{"formula": "Y2MgAl2", "sg": "P4/mbm", "xc": "r2SCAN", "modulus of rigidity [GPa]": 37.0, "Young's modulus [GPa]": 92.3, "Poisson's coefficient ν": 0.25, "volumetric mass density [g/cc]": 3.47, "K [GPa]": 60.7, "AU": 2.0}